Calculated properties

At the r2SCAN+rVV10 level, a short-circuited TiN(111)/Al0.67Sc0.33N(0001)/TiN(111) capacitor with a wurtzite film and Ti-terminated electrodes (8 cation planes thick, ordered alloy with zigzag chains of the rarer cation, rock-salt TiN strained to fit the film, abrupt single-domain model, polarized from bottom to top, with one added H atom in the layer of cation plane 6 from the bottom, one per 55 Å², neutral cell, planes counted from the interface that the polarization points away from) (remark: not checked against measurements; the electrode is strained by up to 5.6%) shows an electronic density of states D(EF) in cation layer 1 of 0.048 per eV per cation, an electronic density of states D(EF) in cation layer 2 of 0.0080 per eV per cation, an electronic density of states D(EF) in cation layer 3 of 0.00087 per eV per cation, an electronic density of states D(EF) in cation layer 4 of 0.00017 per eV per cation, an electronic density of states D(EF) in cation layer 5 of 0.00013 per eV per cation and an electronic density of states D(EF) in cation layer 6 of 0.00069 per eV per cation.

At the r2SCAN+rVV10 level, (001)-oriented polar orthorhombic Hf0.5Zr0.5O2 (space group Pca2_1) between short-circuited titanium-terminated TiN(111) electrodes (8 cation planes thick, ordered alloy, rock-salt TiN strained to fit the film, abrupt single-domain model, polarization counted from cubic fluorite, polarized from bottom to top, with one added O atom between cation planes 2 and 3 from the bottom, one per 79 Å², neutral cell, planes counted from the interface that the polarization points away from) (remark: not checked against measurements; the film became distorted at an interface) shows an electronic density of states D(EF) in cation layer 1 of 0.16 per eV per cation, an electronic density of states D(EF) in cation layer 2 of 0.0071 per eV per cation, an electronic density of states D(EF) in cation layer 3 of 0.00071 per eV per cation, an electronic density of states D(EF) in cation layer 4 of 8.4e-05 per eV per cation, an electronic density of states D(EF) in cation layer 5 of 0.00034 per eV per cation and an electronic density of states D(EF) in cation layer 6 of 0.0063 per eV per cation.

According to r2SCAN+rVV10, a shorted capacitor of polar (Pca21) Hf0.5Zr0.5O2 (001) between Mo(110) electrodes (8 cation planes thick, ordered alloy, bcc Mo strained to fit the film, single domain, polarization counted from cubic fluorite, with Sn in place of all the outermost cations at its top interface, polarized toward the top interface, planes counted from the interface that the polarization points away from) (remark: not checked against measurements; an interface reacted) has an electronic density of states D(EF) in cation layer 1 of 0.089 per eV per cation, an electronic density of states D(EF) in cation layer 2 of 0.0046 per eV per cation, an electronic density of states D(EF) in cation layer 3 of 0.00025 per eV per cation, an electronic density of states D(EF) in cation layer 4 of 2.7e-05 per eV per cation, an electronic density of states D(EF) in cation layer 5 of 0.00017 per eV per cation and an electronic density of states D(EF) in cation layer 6 of 0.0017 per eV per cation.